Simulation summary

hydrogenated a-SiCN containing 39 atom % H (Si36N22C28H54 supercell), reaction Si-H + HCl → Si-Cl + H2 of one molecule with one Si-H bond, at one 1.5 Å bond picked for a low product, with the attacked Si bonded to 1 H, 1 N and 2 C, and the leaving H to 1 Si, before the molecule comes
functional: r²SCAN+rVV10
remark: the glass is a bond-switching model
attacked-Si Bader charge: 2.83 e
AIM charge on the departing hydrogen atom: -0.68 e